DFT results

Within r²SCAN, a (011̄2) slab of GaInTi₄ZrC₃ (R3m) is found to have a surface energy σ of 1.95 J/m².
La3BeTiS7 (P63) was studied in HSE06, on the structure from r2SCAN, of the electrons alone, at long wavelengths, where its refractive index from the HSE06 hybrid functional equals 2.548 and its HSE06-calculated refractive-index anisotropy Δn equals 0.083.
CaSe (P6₃/mmc) was studied in r²SCAN, where its magnetic moment per atom equals 0.00 μB/atom.
Within r²SCAN, GeSi₈C₉ (Imm2) is found to have a magnetic moment per atom of 0.00 μB/atom.
PdO₂ (Pbcn) was studied in r2SCAN+rVV10, where its shear modulus μ equals 71 GPa and its tensile modulus equals 184 GPa.
InNbCs₄P₄ (P2₁2₁2) (temperature: 900, bands: hse06, carriers: holes, doping: 19) was studied in AMSET without the carriers' screening of phonons (r2SCAN's bands fitted to HSE06's, with spin-orbit coupling), where its AMSET thermopower at 900 K for 10¹⁹ cm⁻³ hole doping equals 482 μV/K, its (S²σ)_max for hole doping (AMSET, T = 900 K) equals 1.4 μW/(cm K²), its p-type PF_max (AMSET, best axis, 900 K) equals 3.2 μW/(cm K²), its AMSET p-type PF_best/PF_worst at 900 K and the optimal doping for the best axis equals 7.6 and its dimensionless figure of merit at 900 K, optimized over hole concentration, for an assumed phonon thermal conductivity equals 0.12.
Within r2SCAN+U, K2Ti4O9 (P21/m) is found to have a lattice thermal conductivity along the a axis at 300 K from the Boltzmann transport equation with r2SCAN+U of 2.86 W/mK, a b-axis κ_L at 300 K from the phonon BTE with r2SCAN+U of 5.25 W/mK, a c-axis lattice thermal conductivity at 300 K from the Boltzmann transport equation with r2SCAN+U of 1.34 W/mK, a phonon thermal conductivity κ_ph in the direction where it is highest, from the Boltzmann equation with r2SCAN+U at 300 K of 5.25 W/mK, a r2SCAN+U BTE phonon MFP at 50% thermal conductivity accumulation at 300 K of 19.7 nm and an average κ_L at 300 K without isotope scattering (r2SCAN+U, phonon BTE) of 3.11 W/mK.
Sc₂BeS₄ (Fd3̄m) (temperature: 300, grain: 20) was studied in Boltzmann equation in PET-MAD, on a structure that the potential relaxed and DFT didn't, where its mean lattice thermal conductivity κ_L at 300 K (BTE, machine learning potential) equals 12.21 W/mK, its largest eigenvalue of the κ_l tensor at 300 K (MLIP + BTE) equals 12.21 W/mK, its κ_L along the lowest-κ direction at 300 K (MLIP, BTE) equals 12.21 W/mK, its κ_L anisotropy (max/min) at 300 K from the phonon BTE with an ML potential equals 1.00, its mean lattice contribution to the thermal conductivity at 300 K with all elements monoisotopic (Boltzmann equation, machine-learnt potential) equals 12.32 W/mK and its average phonon linewidth as a percentage of frequency at 300 K from a BTE calculation with a machine learning potential (MLP) equals 0.80 %.